Computed values

With GGA-PBEsol, we obtain for Mg2CdHgTe4 [I-4] a lowest optical phonon at the zone centre (negative if imaginary) of 31.45 cm⁻¹.

Calculations on La7In [Fm-3m] (+4.5% uniaxial strain along [110], other dimensions held) with HSE06 hybrid DFT yield a lowest optical phonon at the zone centre (negative if imaginary) of -38.74 cm⁻¹.

Calculations on CdZnHg4Se4Te2 [Cm] (at 4 GPa) with r2SCAN meta-GGA yield a lowest optical phonon at the zone centre (negative if imaginary) of 10.67 cm⁻¹.

Calculations on trigonal SnSi5C6 [P31m, No. 157] with r2SCAN meta-GGA yield a lowest optical phonon at the zone centre (negative if imaginary) of 197.4 cm⁻¹, a mean lattice thermal conductivity at 300 K of 147.2 W/(m K), a lattice thermal conductivity across the c axis at 300 K of 144.1 W/(m K), a lattice thermal conductivity along the c axis at 300 K of 153.2 W/(m K) and a mean lattice thermal conductivity at 300 K with a single isotope of each element of 166.8 W/(m K).

Calculations on trigonal Sb2AlAs3 [P-3m1, No. 164] with GGA-PBEsol yield a lowest optical phonon at the zone centre (negative if imaginary) of 21.57 cm⁻¹.

With PET-OMAD-S (machine-learned potential), we obtain for Zr2PtPdAl2 [P-6m2] a lowest optical phonon at the zone centre (negative if imaginary) of 67.77 cm⁻¹.

With PET-MAD-S 1.6 (machine-learned potential), we obtain for triclinic Ta2Cs2TeSSe4 [P1, No. 1] (fixed Cs2V2TeSSe4 cell) a lowest optical phonon at the zone centre (negative if imaginary) of 40.55 cm⁻¹.

With HSE06 hybrid DFT, we obtain for monoclinic SnPbS3 [C2/m, No. 12] a lowest optical phonon at the zone centre (negative if imaginary) of -39.00 cm⁻¹.